First-principles data

Task: estimate the r2SCAN result for La3Y3MgIn2Al3 in Imm2.
Answer: volume 27.2 Å³/atom